Simulation summary

## SiCl₂N(CH₃)₂_ad → SiClN(CH₃)₂_ad + Cl_ad on TiSi₂(021) (C49 phase, Si termination, axes b > c > a)
r2SCAN+rVV10//rev-vdW-DF2 results
remark: the same calculation in rev-vdW-DF2 missed its lab check; the barrier may be too low, as DFT didn't follow the whole path
Ea from the adsorbed reactant: 0.10 eV

## 4H-SiC in P63mc, interstitial H, 4H polytype, charge 0, spin 1/2, about C3v symmetry, nucleus: Si with 4 C at 1.88 to 1.89 Å, 3.95 Å from the atom with the most spin, mean of 3 alike
r2SCAN on HSE06 geometries results
remark: this charge is never the stable one
net spin within the atom's Voronoi cell: 0.018 electrons

## a-SiO₂ slab with 4.1 surface OH per nm², reaction Si(nBu)(OH)3 → C4H11O3Si* + H* (by O-H scission, opening one of the surface's Si-O bonds; Si(nBu)(OH)3 = butyltrihydroxysilane), 10 Pa gas pressure, 1.45 nm² cell
transition-state theory on HSE06-D3(BJ)//r2SCAN+rVV10 results
remark: r2SCAN+rVV10 missed its lab check on sticking probabilities; one patch of a glass that a learned potential made; the product can fall back, so it assumes a further step that takes 1 s; the slab has a lower form
log10 of the site-normalised net rate (s⁻¹) at 150 °C, parallel reactions not considered: 2.8
log10 of the site-normalised net rate (s⁻¹) at 250 °C, parallel reactions not considered: 0.6
log10 of the site-normalised net rate (s⁻¹) at 350 °C, parallel reactions not considered: -2.1
log10 of the site-normalised net rate (s⁻¹) at 450 °C, parallel reactions not considered: -4.0

## gaseous tBuI, name: tert-butyl iodide
r2SCAN-D4//ωB97X-D3(BJ) results
remark: not checked against measurements
adiabatic electron affinity (AEA) with the anion as a loose complex of fragments: 1.13 eV
VDE (fragmented anion, loosely held together): 2.74 eV

## a-Al₂O₃ slab with 7.2 surface OH per nm², reaction O-H* + Ru(EtCp)2 → O-Ru(EtCp)* + EtCpH (Ru(EtCp)2 = bis(ethylcyclopentadienyl)ruthenium) at a full inhibitor layer of acetylacetone (enol) (bound by Hacac + OH* → C5H7O2* + H2O; 3.6 per nm²), less one molecule per cell,, lateral cell area: 1.11 nm²
rev-vdW-DF2//r2SCAN+rVV10 results
remark: not checked against measurements; one patch of a glass that a learned potential made; the slab has a lower form
reaction energy from the separated reactants to the adsorbed products: 1.91 eV

## beta-Ga2O3 in C2/m, vacancy of O, on the O site with 4 Ga neighbours at a mean 2.01 Å, net spin 0 μB at charge +2 and 1 μB at charge +1, in a metastable form at charge +1
r2SCAN results
remark: one charge is never the lowest (negative U); the host also self-traps holes; such energies were too low in their lab check
vertical emission energy for recombination of a valence band hole with the defect in charge state +1: 2.05 eV

## surface-bound Al(CH₃)₃ on aluminum-terminated RuAl(100)
optB88-vdW//rev-vdW-DF2 results
remark: the same calculation in rev-vdW-DF2 missed its lab check
energy of adsorption (negative = exothermic): -1.47 eV
ΔEf (vs. Al(s), CH₄(g), H₂(g)): 0.35 eV

## the gas-phase dissociative electron attachment e⁻ + BaI2 → BaI + I⁻
CCSD(T)//ωB97X-D3(BJ) results
remark: not checked against measurements
minimum energy thermochemically required for the reaction at 0 K: 0.78 eV

## H elimination from adsorbed cyclo[C(CH₂CH₃)(SiH)CHCHCHCH] to adsorbed cyclo[C(CH₂CH₃)(Si)CHCHCHCH] plus adsorbed H on the Si-terminated CoSi₂(111) surface
harmonic transition-state theory on r2SCAN+rVV10//rev-vdW-DF2 results
remark: the same calculation in rev-vdW-DF2 missed its lab check on barriers
log10 of the forward rate coefficient in s⁻¹ at 200 °C: 3.4
log10 of the forward rate coefficient in s⁻¹ at 300 °C: 5.0
log10 of the forward rate coefficient in s⁻¹ at 400 °C: 6.2
log10 of the reverse rate coefficient in s⁻¹ per surface site at 300 °C, for unit coverages of the reacting species: 1.2

## reaction Al(CH3CH(CH2)CH3)2(Cp)* → Al(CH3CH(CH2)CH3)(Cp)* + CH3CH(CH2)CH3* on Al-terminated θ-CuAl2(001)
optB88-vdW//rev-vdW-DF2 results
remark: the same calculation in rev-vdW-DF2 missed its lab check
Ea from the adsorbed reactant: 0.29 eV
energy of the activated complex relative to the reactant in the gas phase: -1.13 eV

## amorphous InGaZnO4 (cooled at 270 K/ps), In atom (bonded to 5 O and 1 H; to 6 O without the defect; 1.98 Å from the defect) at an O vacancy holding two H (charge 0; as two H on metals; the missing O was bonded to 2 In and 2 Ga; nearest metals Ga at 1.8 Å, In at 2.1 Å, Ga at 2.4 Å, In at 2.5 Å and In at 3.6 Å)
HSE06 on r2SCAN geometries results
remark: such values missed their lab check, which had only other elements; a learned potential made the glass; the sign means little, as η is near 1
¹¹⁵In nuclear quadrupole coupling constant (C_Q): -143 MHz

## HfO₂ with tungsten on 12.5% of its cation sites and charge-compensating vacancies on 6.25% of its cation sites, in the polar orthorhombic Pca2_1 phase, fully relaxed, one Hf₂₆W₄O₆₄ special quasirandom structure (SQS), single-domain, x_1 along the long axis and x_3 along P, with P referenced to fluorite
r2SCAN+rVV10 results
remark: not checked against measurements
elastic stiffness constant C44: 73 GPa
elastic stiffness constant C55: 53 GPa
elastic stiffness constant C66: 101 GPa

## cubic cobalt aluminide in No. 221, free-standing [100] NW (diameter 0.55 nm), periodic Al₃Co₃ cell of 6 atoms, current parallel to the wire, at 300 K
RPBE on rescaled PBEsol geometries results
remark: not checked against measurements; its moments gain little, and may vanish with more k-points
conductance in the ballistic limit: 3.11 G₀
specific ballistic conductance Gb/A: 0.975 ×10¹⁵ S/m²
conductance per unit cross section relative to bulk in the ballistic limit: 2.09
fraction of bulk conductivity at the same constant scattering time: 1.66
majority-spin fraction of the ballistic conductance: 49 %

## the reaction Ru(cod)(CO)3* + O* → Ru(cyclo[CCH2CH2CHCHCH2CH2CH])(CO)3* + OH* on Ru(0001), cod: 1,5-cyclooctadiene
harmonic transition-state theory on rev-vdW-DF2 results
remark: this method missed its lab check on barriers; a ligand is bound by another atom than usual; only an estimate, as no saddle converged
log10 k_fwd (s⁻¹ per site, unit coverages) at 200 °C: -5.5
log10 k_fwd (s⁻¹ per site, unit coverages) at 300 °C: -2.0
log10 k_fwd (s⁻¹ per site, unit coverages) at 400 °C: 0.5
log10 of the reverse rate coefficient in s⁻¹ per surface site at 300 °C, for unit coverages of the reacting species: -1.8

## a-HfO₂ slab with 6.7 surface OH per nm², reaction O-H* + Ru(tmm)(CO)3 → O-Ru(CO)3(tmm·H)* (Ru(tmm)(CO)3 = tricarbonyl(trimethylenemethane)ruthenium) at a full inhibitor layer of butanethiol (bound by BuSH + OH* → C4H9S* + H2O; 3.3 per nm²), lateral cell area: 1.19 nm²
r2SCAN+rVV10 results
remark: not checked against measurements; from a constrained structure, not a true saddle; one patch of a glass that a learned potential made; the true top may be higher
transition-state level, with the zero of energy at the separated reactants: 1.81 eV
energy barrier with respect to the adsorbed state: 2.51 eV
shift of the transition-state energy by the inhibitor, inhibited less uninhibited surface, each at its best site: 1.51 eV

## amorphous TiO₂ with 4.1 OH per nm², carrying the product of O-H* + MoO₂Cl₂ → O-MoO₂Cl* + HCl, reaction MoO2Cl* + H2 → MoHO2* + HCl, lateral cell area: 1.46 nm²
r2SCAN+rVV10 results
remark: one patch of a glass that a learned potential made; the precursor's own reaction is doubtful
product-state length of the newly formed Mo–H bond: 1.72 angstrom

## amorphous In-Ga-Zn oxide (In:Ga:Zn = 5:1:6), O atom (bonded to 2 In and 1 Zn; to 2 In and 2 Zn without the defect; 3.71 Å from the defect) at interstitial H (charge +1; as a hydroxyl; nearest metals Zn at 2.5 Å, Zn at 2.6 Å, In at 2.6 Å, In at 2.6 Å and In at 2.8 Å)
r2SCAN results
remark: not checked against measurements; a learned potential made the glass; without the cell's charged background, about 0.2 eV higher per unit of positive charge; with the core hole its sign may differ
initial-state ΔBE(O 1s) vs. the O mean in the defect-free film: -0.43 eV
O 1s binding energy shift in the initial-state approximation, relative to the same atom without the defect: -0.05 eV

## wurtzite Al0.67Sc0.33N with Y on 8.33% of the cation sites, (0001) film at -3% biaxial strain, one quasi-random Al28Sc16Y4N48 cell, lowest unconstrained path found for polarization reversal in 48 formula units
r2SCAN+rVV10 results
transition-state cell volume normalised by the number of cation sites: 23.97 Å3
axial ratio c/a of the saddle-point configuration: 1.648
computed band gap (at the transition state): 3.36 eV

## Ir(111), with a quarter layer of O in fcc hollows (2×2), O atom (bonded to H and C, and to Ir of the surface; donating an H bond to O) of intact adsorbed iPrOH, coverage 0.98 per nm²
RPBE ΔSCF on r2SCAN+rVV10 geometries results
remark: not checked against measurements
core-level O 1s binding-energy shift (relative to O bonded to H and C in gaseous iPrOH, after adding the adsorbate-free surface's work function): -0.26 eV

## h-boron nitride, Se_N, growth conditions chosen to minimise the dopant's formation energy, chemical potentials of -0.03 eV (Se) and -2.37 eV (N) referenced to the elements
r2SCAN+rVV10 with HSE06 band edges results
remark: not converged with the cell's size; not checked against measurements
formation energy at the VBM for charge state +1: 1.27 eV
formation energy at the VBM for charge state 0: 5.04 eV
formation energy at the VBM for charge state -1: 9.33 eV
formation energy for EF in the middle of the band gap: 4.02 eV

## Si(100)-(2×1), with one H on each dimer atom, BCl3 adsorbed, 1.18 nm² cell
r2SCAN+rVV10 results
remark: not checked against measurements
molecular adsorption energy (negative if bound): -0.26 eV

## clean Cu(111), tetraisopropoxohafnium adsorbed on a full inhibitor layer of aniline (bound by aniline → C6H6N* + ½ H2; 5.4 per nm²), less one molecule per cell,, lateral cell area: 1.48 nm²
transition-state theory on r2SCAN+rVV10 results
remark: not checked against measurements; with estimated vibrations
activation energy for molecular desorption from the Arrhenius equation at 250 °C: 0.76 eV
log₁₀ of the Arrhenius prefactor for desorption of the intact molecule, in s⁻¹, at 250 °C: 19.9
log10 k_des (k_des in s⁻¹) for desorption of the intact molecule at 150 °C: 10.8
log10 k_des (k_des in s⁻¹) for desorption of the intact molecule at 250 °C: 12.6

## gas-phase dissociation Zn(allyl)Cl → ZnCl + allyl
r2SCAN-D4//ωB97X-D3(BJ) results
remark: not checked against measurements
BDE at 0 K: 2.24 eV

## NH₂/NH-terminated amorphous Si₃N₄ (4.3 NH₂/nm², 4.3 NH/nm²), (1-ethyl-1,4-cyclohexadiene)(ethylbenzene)ruthenium adsorbed on a full inhibitor layer of acetylacetone (enol) (bound by Hacac + NH2* → C5H7O2* + NH3; 3.4 per nm²), 10 Pa gas pressure, 1.16 nm² cell
transition-state theory on HSE06-D3(BJ)//r2SCAN+rVV10 results
remark: not checked against measurements; crowded by its periodic images; one patch of a glass that a learned potential made; the slab has a lower form; with estimated vibrations
log10(equilibrium coverage) of the molecularly adsorbed species at 250 °C, as a fraction of sites and with reactions neglected: -7.1

## gas-phase reaction Se(tBu)2 → SeH(tBu) + Me2C=CH2
ωB97M-V//PBE0-D3(BJ) results
remark: not checked against measurements
one-step enthalpic barrier at 298 K: 228.9 kJ mol⁻¹
Gibbs activation energy of the one-step reaction at 298 K and 1 bar: 220 kJ mol⁻¹
Gibbs activation energy of the one-step reaction at 500 K and 1 bar: 215 kJ mol⁻¹
Gibbs activation energy of the one-step reaction at 700 K and 1 bar: 211 kJ mol⁻¹

## trigonal Te in P3121, interstitial B
r2SCAN+rVV10 results
dNN(B–Te) at q = +1: 2.20 angstrom
dNN(B–Te) at q = 0: 2.21 angstrom
dNN(B–Te) at q = -1: 2.23 angstrom

## reaction RuO₂H(g) → Ru(O)H(g) + O(g)
ωB97M-V//ωB97X-D3(BJ) results
remark: not checked against measurements; unsure, as CCSD(T) disagrees
BDE at 0 K: 4.87 eV

## cubic tantalum monocarbide in No. 225, molybdenum diffusing by the vacancy mechanism, on the Ta sublattice, in a pair with one Ta vacancy
r2SCAN results
Bader charge on Mo at the saddle point: 1.26 e
μ(Mo) at the transition state: 0.0 μB
transition-state relaxation volume: 4.8 Å3
shortest Mo-C interatomic distance at the saddle point: 2.10 angstrom
shortest Mo-Ta interatomic distance at the saddle point: 2.64 angstrom

## initially bare GaAs(110), after adsorbing 11.8 Cl per nm², 1.35 nm² cell
r2SCAN+rVV10 results
remark: a rebuilt layer, which a real surface needn't reach
broken backbonds per supercell: 17

## CH₃C(CH₂)CH₃ on Mo(321)
detailed balance with unit sticking on r2SCAN+rVV10//rev-vdW-DF2 results
remark: the same calculation in rev-vdW-DF2 missed its lab check on binding energies
common logarithm of the desorption rate coefficient k_des in s⁻¹ at 200 °C: -3.6
common logarithm of the desorption rate coefficient k_des in s⁻¹ at 300 °C: 0.0
common logarithm of the desorption rate coefficient k_des in s⁻¹ at 400 °C: 2.4

## FeSi-type ruthenium monosilicide, Coᵢ
r2SCAN results
dNN(Co–Si) at q = +1: 2.05 angstrom
dNN(Co–Si) at q = -1: 2.04 angstrom

## ε-cobalt monosilicide, C_Si
r2SCAN results
remark: not checked against measurements
Ω_rel: -1.9 Å3
site-projected magnetic moment at the solute, μ_solute: 0.0 μB
ΔM_tot (defective minus pristine cell): 1.6 μB
strain derivative of the formation energy under tensile biaxial strain in the (001) plane: 37 meV/%
formation energy change per unit tensile strain under [100] uniaxial stress: 13 meV/%